Computed values

cubic Au(111) on hexagonal BaAg5(0001) was studied in r²SCAN+rVV10, where its work of separation per unit area equals 2.33 J m-2, its shortest distance across the interface equals 2.82 Å and its V_CPD equals 0.993 eV.